Simulation summary

HSE06@PBE gives a sheet of LiOH (space group P4/nmm) (3-layer) a computed energy band gap of 5.53 eV.
GGA-PBE gives a PtCuAl4(100) slab (space group I422) (d_slab = 9.2 Å) a γ_surf of 1.29 J m⁻².
GGA-PBE gives ScBS3 (space group R-3c) an enthalpy of formation of -1.07 eV atom⁻¹.
GGA-PBEsol gives substitutional indium on the silicon site in CdZnSiO4 (space group I2_12_12_1) (site fraction 1/4) an a of 6.954 angstrom, a lattice parameter b of 7.161 angstrom, a cell parameter along the c axis of 7.381 angstrom, an average bond length at the dopant site (4 nearest neighbors) of 2.046 angstrom and a relative change in mean atomic volume of 4.700 %.
r2SCAN meta-GGA predicts that In3GaPSbAs2 (space group Pm) has an average volume per atom of 27.8 Å³/atom.
GGA-PBE predicts that a ZrFePdSi2(100) slab (space group I-4m2) (d_slab = 3.9 Å) (remark: doubtful) has a near-Fermi-level density of states (DOS, window half-width ≈ 0.2 eV) of 0.754 states/eV per atom.
GGA-PBE gives a Cd2AsCl(11-20) slab (space group P3m1) (d_slab = 4.5 Å) a mean nearest-neighbour (NN) spacing of 2.555 angstrom, a z_max − z_min of the slab's atomic positions of 3.340 angstrom and a closest atom–atom distance of 2.528 angstrom.
GGA-PBEsol gives the (11-20) surface of CoNiSi4 (space group R-3m) (5.7 Å film) a near-Fermi-level density of states (DOS, window half-width ≈ 0.2 eV) of 0.572 states/eV per atom.
DFT-LDA predicts that BeGePAs (space group R3m) has a near-Fermi-level density of states (DOS, window half-width ≈ 0.4 eV) of 0.099 states/eV per atom.
PBE+D3 gives a (100) film of BaHCl (t ≈ 9 Å, outermost Ba atoms replaced with Ca) an ionization energy of 5.99 eV.
DFT-LDA gives NiZnAl4 (space group I422) a near-Fermi-level density of states (DOS, window half-width ≈ 0.4 eV) of 0.371 states/eV per atom.
SevenNet-l3i5 (machine-learned potential) predicts that SnGeSi4 (space group Imm2) has an average volume per atom of 23.2 Å³/atom.
PET-MAD-S 1.6+D3(BJ) (machine-learned potential) predicts that Rb2KF3 (space group C2/c) has an average volume per atom of 20.7 Å³/atom.
r2SCAN meta-GGA predicts that ZnAg3 (space group P6_3/mmc) has a near-Fermi-level density of states (DOS, window half-width ≈ 0.2 eV) of 0.249 states/eV per atom.
GGA-PBEsol predicts that Li4MgHg2Ge (space group R3m) has a near-Fermi-level density of states (DOS, window half-width ≈ 0.4 eV) of 0.248 states/eV per atom.
Experiment gives MgO (Fm-3m) an ionisation energy of 9.1 eV (UPS). HSE03 predicts that a B4 MgO(10-10) slab (d_slab = 11.4 Å) has an ionization energy of 6.38 eV.
When Cu (Fm-3m) is measured, the mean surface energy is 1.7 J/m² (approximate, solid-vapour). MEAM (force field) predicts that a Cu(110) slab (space group Fm-3m) (d_slab = 7.5 Å) has a γ_surf of 1.40 J m⁻².
MACE-MPA-0+D3(BJ) (machine-learned potential) predicts that Bi substituting for W (next to 6 S) in WSSe (space group P-6m2) (1 in 8) has a substitution energy E_sub of 4.78 eV.
GGA-PBEsol gives a neutral W vacancy in a sheet of ReMoW2S8 (36-atom cell) a near-Fermi-level density of states (DOS, window half-width ≈ 0.4 eV) of 0.233 states/eV per atom.
GGA-PBE predicts that Mn2Fe2Ni7Pt5 (space group I-42m) has an enthalpy of formation of -0.22 eV atom⁻¹.
DFT-LDA predicts that a TaSiC2(11-20) slab (space group R3m) (d_slab = 4.8 Å) has a work function φ of 4.62 eV.
GGA-PBEsol gives a Mg3ZnO4(11-20) slab (space group R-3m) (d_slab = 4.5 Å) a computed min. direct gap of 0.708 eV.
GGA-PBE predicts that a (311) film of Rh (t ≈ 11 Å, outermost Rh atoms replaced with Ru) has a work function φ of 4.69 eV.
Stillinger-Weber (force field) gives Cd2HgZnS2Se2 (space group Aem2) a G_H of 31.60 GPa, an E_Hill of 81.30 GPa, a maximum phonon frequency at Γ (simulation cell) of 419.2 cm-1, a mixing enthalpy with respect to Pmm2 Cd3ZnS2Se2 and Pmm2 Hg3ZnS2Se2 of -0.241 meV per atom, a Poisson's ratio (Voigt–Reuss–Hill average) of 0.286 and a polycrystalline P-wave velocity of 4.225 km s⁻¹.